Compound	Symmetry	System	Method	Remark	Result
Mo2C	Pbcn	Mn on Mo's site	PBEsol on r2SCAN geometries	not checked against measurements	Mn impurity formation energy, referenced to bulk Mn and bulk Mo 0.60 eV
α-cristobalite SiO2(101) surface with 4.9 single silanol groups per nm²	-	band of the bend of OH bonded to Si (one mode per cell) at the reacting site after the step O-Hf(C5H5)(NMe2)(OH)* + H2O → O-Hf(C5H5)(OH)2* + HNMe2 (earlier: HfCp(NMe2)3 binds at O-H and loses NMe2 as HNMe2, then H2O replaces the grafted group's NMe2 with OH, releasing HNMe2), A_cell = 1.6 nm²	rev-vdW-DF2	not checked against measurements; the product may have lower forms	IR intensity per cell from the dynamic dipole normal to the surface 54 km/mol
β-Ga2O3	C2/m	W on Ga's site, charge 0, spin 3/2, on the Ga site with 6 O at a mean 2.00 Å, about Cs symmetry, nucleus: Ga with 6 O at 1.93 to 2.09 Å, 3.13 Å from the atom with the most spin, mean of 2 alike	HSE06	-	⁶⁹Ga quadrupole coupling constant 12.3 MHz; EFG asymmetry parameter η 0.23; local spin population from Voronoi analysis 0.009 electrons; atomic s spin population ρs (PAW sphere) 0.008 electrons; Np↑ − Np↓ in the atom's PAW sphere 0.001 electrons; d contribution to the site's PAW-sphere spin magnetisation 0.001 electrons
hydrogen loss from adsorbed Si3H8 (Si3H8* → SiH3SiHSiH3* + H*) on the Si-terminated C54-TiSi2(111) slab carrying 3.7 preadsorbed N(CH3)2/nm²	-	lateral cell area: 1.36 nm²	RPBE//rev-vdW-DF2	an adsorbed state may be short-lived; it may split as it lands; the layer rearranges into a higher form than its reference, and a lower one may exist; the reactant is unbound in this method, so this means little	activation barrier relative to the adsorbed reactant 1.55 eV